| formula | symmetry | case | functional | result |
|---|---|---|---|---|
| CsPa₆Te₂ | I4/mmm | - | r2SCAN+rVV10 | E_f -0.4 eV per atom |
| CsTa7Ru8Ge2As4Te2 | R-3m | - | r2SCAN+rVV10 | net magnetic moment μ 0.0 Bohr magnetons per atom |
| Ba₄La₂Fe₃GaO₁₂F₂ | Pmma | - | r2SCAN+U | volumetric mass density 6.33 g cm⁻³; energy relative to the most stable decomposition products 17 meV per atom |
| Mg₃Be₈Al₆Ge₂N₁₆ | C2/m | - | HSE06 hybrid DFT | calculated band gap 3.6 eV |
| PrC₁₂Br₂ | Imma | - | r2SCAN+rVV10 | E_f -0.4 eV per atom |
| Ba₂NdBiO₆(001) surface | P2₁/c | on: anion | r2SCAN meta-GGA | H adsorption energy at an anion site -1.45 eV |
| ThMn₂Pt₃Sb₃ | Imm2 | - | r2SCAN meta-GGA | calculated band gap 0.0 eV |
| GdSc₂₂NbTe₁₂Se₂₄ | Pm | - | r2SCAN+rVV10 | cell volume per atom 27 A^3/atom |